Compound	Symmetry	System	Functional	Result
CaIn	Pm-3m	+1% uniaxial strain along [111]	PET-MAD-S 1.6 (machine-learned potential)	volume 28.4 Å³ per atom
tetragonal MnFePt6	P4/mmm	-	DFT-PBE	energy of formation -0.28 eV per atom